RPBE//rev-vdW-DF2 gives the dissociation of adsorbed H2 into 2 adsorbed H on Al-terminated RuAl(100) precovered with O at 22.3 atoms/nm² (1.07 nm² cell) (remark: not checked against measurements; the surface itself rearranges; may include a further rebuilding of the surface) a reaction energy (each species adsorbed separately) of 0.35 eV.